crystal	system	functional	remark	result
4H-SiC	B substitutional on C (B$_\text{C}$), 4H, C(k) site, neutral charge state, 1 unpaired electron, defect concentration 1 × 10²⁰ cm⁻³	PBEsol (partly with r²SCAN force constants) + T-matrix and Boltzmann transport	the same calculation in r2SCAN missed its lab check; leaves out scattering by the defect's spin or reorientation; rough, as its electronic state depends on the k-points; the force constants are rough; sensitive to a small gap between the defect's levels	lattice thermal conductivity at 300 K (perpendicular to c) 236 W/(m K); lattice thermal conductivity at 300 K (along c) 228 W/(m K)
atomic Cl adsorbed on TiN(111), with a full layer of NH in the places of the next N	coverage 1.08 per nm²	r²SCAN+rVV10	an idealized termination	shortest hydrogen bond (N-H···Cl, from the surface's H to the acceptor) 2.17 Å
rutile TiO$_{2}$ supercell (16 formula units) containing 1 oxygen vacancy and 2 Al substituting for Ti	lowest arrangement found, (100) film at 0% biaxial strain, space group Fmm2, the ideal rutile cell's axes	LDA	the same calculation in r2SCAN+rVV10 missed its lab check; functionals give different space groups; r2SCAN+rVV10 missed a lab check of how strain shifts anatase's soft mode; undoped rutile TiO2 comes out much too soft	soft-mode frequency along a 84 cm-1; soft-mode frequency along b 84 cm-1; soft-mode frequency along c 56 cm-1; soft-mode share of the ionic permittivity along a 0.38; soft-mode share of the ionic permittivity along b 0.38; soft-mode share of the ionic permittivity along c 0.71
corundum (Al$_{2}$O$_{3}$)	Sc substitutional on Al (Sc$_\text{Al}$), uncharged	PBEsol	-	on-site force constant of Sc (softest direction) 19.3 eV/Å²; on-site force constant of Sc (intermediate direction) 25.4 eV/Å²; on-site force constant of Sc (stiffest direction) 25.4 eV/Å²